With rMS-RPBEl, we obtain for a (110)-oriented V2Ir3Al surface in No. 123 (film thickness 5.9 Å) a DOS near EF (about ±0.2 eV) of 0.970 states/eV per atom.

Calculations on a P_S center in In3Se2S in No. 12 (1 of 6 replaced) with DFT (LDA) (remark: doubtful: it includes the strain energy of another functional's geometry) yield a substitutional energy of 1.81 eV.

With PET-OMat-S (machine-learned potential), we obtain for Rh3Ni in No. 47 a cell volume per atom of 13.3 Å^3/atom.

With hybrid DFT (HSE06), we obtain for BaCuSn in No. 12 a DOS near EF (about ±0.2 eV) of 0.480 states/eV per atom.

With hybrid DFT (HSE06), we obtain for a (001)-oriented Ru5PdGa6 surface in No. 71 (film thickness 19.1 Å) a work function φ of 4.73 eV.

With DFT-PBEsol, we obtain for Sc4NiCu3 in No. 123 (remark: without LO-TO splitting) a highest phonon wavenumber at q = 0 (without LO–TO splitting) of 254 1/cm.

With DFT-PBEsol, we obtain for the (001) surface of Nb3WMo2 in Imma (6.8 Å film) a work function φ of 4.70 eV.

Calculations on a P_Se center in TeOSe in No. 11 (1 of 8 replaced) with r2SCAN+D3(BJ)-ATM yield a substitutional energy of 1.56 eV.